hexagonal CaB2O4 [P6_3]; r²SCAN; D_calc: 3.34 g/cm^3; E_hull (compound itself excluded from the hull): 29 meV atom⁻¹; cohesion energy: 6.60 eV/atom [expt.: CaB2O4 (calciborite, Pccn): density 2.89 g/cm³ (calculated from X-ray cell)]
LuSbO4 [I41md]; r²SCAN; D_calc: 7.78 g/cm^3; E_hull (compound itself excluded from the hull): 94 meV atom⁻¹; cohesion energy: 5.55 eV/atom
ThTi2Si2C [P4/mmm]; GGA-PBE; D_calc: 6.63 g/cm^3; E_hull (compound itself excluded from the hull): -11 meV atom⁻¹; cohesion energy: 6.43 eV/atom; DOS at the Fermi level: 0.58 per eV per atom
hexagonal NiTa3S6 [P6_3/mcm]; r2SCANh; D_calc: 7.59 g/cm^3